Calculated properties

zinc-blende-structure ZnS(110) with one H<sub>2</sub>S on each top Zn, two intact for every one split into SH and H, reaction S-H* + InMe3 → S-InMe2* + CH4 (first ligand exchange), 1.22 nm² cell by rev-vdW-DF2//r2SCAN+rVV10 (remark: r2SCAN+rVV10 missed its lab check on barriers) → E<sub>a</sub> from the adsorbed state 0.24 eV, saddle-point energy relative to the separated reactants -0.49 eV, barrier for the back reaction of the adsorbed products 2.14 eV, energetic span δE, max(E<sub>j</sub> − E<sub>i</sub>) with state j after state i, desorption included 0.24 eV
bilayer of BiTeCl (Cl-Bi-Te from the bottom) on BiTeCl (Te-Bi-Cl from the bottom) in AbC CaB stacking, sites lettered from the bottom, anions in capitals by rev-vdW-DF2 (remark: not checked against measurements; sensitive to the choice of valence shells) → total energy referenced to the AbC AbC stacking order 86.52 meV per unit cell, interlayer distance between facing atomic planes 3.573 Å
α-quartz O<sub>2</sub>Si, defect pair of a Hf substitutional on Si and Cu in an interstitial position, charge +2, spin 1/2, about C1 symmetry, nucleus: Cu with 4 O at 1.89 to 2.24 Å, part of the defect and with the most spin by HSE06 hybrid DFT → spin density integrated over the atom's Voronoi cell 0.776 electrons, s-orbital spin population in the atom's PAW sphere 0.019 electrons, d-projected spin magnetization within the atom's PAW sphere 0.759 electrons
O vacancy near the interface of monoclinic HfO<sub>2</sub> with its (001) face on amorphous SiO<sub>2</sub>, 0.6 Å into the amorphous SiO2 from interface 1 by r2SCAN meta-GGA (remark: one site in one model; shallow levels aren't counted) → most stable charge state for E<sub>F</sub> at the valence band maximum of monoclinic HfO<sub>2</sub> 2 e, lowest-energy charge state with E<sub>F</sub> at the CBM of monoclinic HfO<sub>2</sub> 0.00 e
amorphous In-Zn oxide (In:Zn = 5:1), In atom (with a share of the trapped electrons; neighbours O at 2.14, 2.18, 2.26 and 2.28 Å; nearest metal In at 2.90 Å; 1.95 Å from the defect) at an O vacancy (charge 0; the missing O was bonded to 4 In; nearest metals In at 1.9 Å, In at 1.9 Å, In at 2.3 Å, In at 2.4 Å and In at 3.8 Å) by r2SCAN meta-GGA (remark: not checked against measurements; a learned potential made the glass; it may ionize in a larger cell; with the core hole its sign may differ) → In 1s XPS binding energy shift (initial-state approximation) referenced to the mean of all In sites in the defect-free film 0.66 eV, initial-state chemical shift of the In 1s XPS binding energy from the same atom's defect-free value 0.14 eV
m-HfO<sub>2</sub>, defect pair of a N substitutional on O and a Ta substitutional on Hf, in its lowest form at each charge by r2SCAN meta-GGA (remark: not checked against measurements) → relaxation volume in charge state 0 -1.9 Å³, rate of change of formation energy with (001) in-plane biaxial tensile strain at charge 0 58 meV/%, strain coefficient of the formation energy for uniaxial stress along [100], tension positive, charge state q = 0 11 meV/%
a-InGaZnO<sub>4</sub>, nearest metal to an H on metal at an O vacancy holding one H (charge -1; with two electrons trapped on metals) by HSE06 on r2SCAN geometries (remark: such values missed their lab check; a learned potential made the glass; some sites may ionize in a larger cell; some sites include a lasting rearrangement of the glass; most sites are probably less stable than at charge +1) → magnitude of the ⁶⁷Zn quadrupole coupling constant C_Q, averaged over 24 sites where the metal is Zn 20.0 MHz, unsigned ⁶⁷Zn QCC (C_Q), min. over 24 Zn sites 7.9 MHz, greatest magnitude of C_Q = e²qQ/h for ⁶⁷Zn among 24 sites where the species is Zn 35.6 MHz, 1σ spread in the magnitude of C_Q(⁶⁷Zn) across 24 Zn sites 6.5 MHz, mean magnitude of the nuclear quadrupole coupling constant C_Q of ⁶⁷Zn over the 16 sites bonded to 3 O and 1 H 20.4 MHz, mean magnitude of the nuclear quadrupole coupling constant C_Q of ⁶⁷Zn over the 7 sites bonded to 4 O and 1 H 18.6 MHz
hydroxylated monoclinic ZrO2(001), with 7.5 bridging OH per nm², reaction O-H* + SiH3(NiPr2) → O-SiH3* + HNiPr2 (first ligand exchange), 1.07 nm² cell by r2SCAN+rVV10 (remark: not checked against measurements; other bonds change too) → ΔE<sub>ads</sub> of the pre-reaction complex (negative when bound) -0.98 eV, net energy change from isolated reactants to isolated products -0.78 eV, energy of the adsorbed products relative to the separated reactants, prior to desorption -1.56 eV, desorption energy E<sub>des</sub> of the gaseous product 0.78 eV